Calculated properties

r2SCAN predicts that tetragonal RbLaTa2O7 (rubidium lanthanum tantalum oxide) (P4/mmm) has a Fröhlich polaron coupling constant for holes of 7.77 and an effective longitudinal optical phonon frequency of 54 meV.
r2SCAN predicts that orthorhombic MgZnPdO4 (magnesium zinc palladium oxide) (Imma) (at 300 K) has a lattice thermal conductivity κL of an individual 100 nm crystallite along the a axis of 11 W m-1 K-1, a b-axis lattice thermal conductivity of a single 100 nm grain of 13 W m-1 K-1 and a lattice thermal conductivity along the c axis within a single 100 nm grain of 8.7 W m-1 K-1.